r²SCAN gives ordered Mg0.5Zn0.5S in Pna21 a net magnetization of 0.00 Bohr magnetons per atom.

HSEsol gives Tl2CdO2 in R-3m a theoretical E_gap of 0.99 eV.

r²SCAN, with faces that a learned potential relaxed and DFT didn't predicts that R-niobium pentoxide has a formation energy of a 5 nm nanoparticle from MLIP-relaxed slabs (no DFT relaxation) of -2.779 eV atom⁻¹.

r²SCAN+rVV10 gives ScAl3C3 in P63/mmc a bulk modulus of 179 GPa.

r²SCAN gives kappa-phase Hf9Os4B a calculated density of 15.32 g/cm³, an energy above the convex hull of competing phases of 115 meV atom⁻¹, an atomisation energy per atom of 7.29 eV atom⁻¹ and an electronic density of states at the Fermi level N(EF) of 0.51 per eV per atom.

r²SCAN gives Ta3Ru8Al5 in I4/mmm a heat of formation of -0.81 eV atom⁻¹.

the study of doping limits (r²SCAN, against HSE06's band edges) predicts that In3Ga4Al5As12 in I-4 has a p-type Fermi-level pinning energy above the valence-band maximum of -0.42 eV and an n-type doping limit (E_CBM − EF) of -0.28 eV.

r²SCAN+rVV10 gives the (12-32) surface of K2Sr14Ge3Te9 in R3 (remark: perhaps lowered by a distortion) a surface energy γ of 0.65 J m⁻².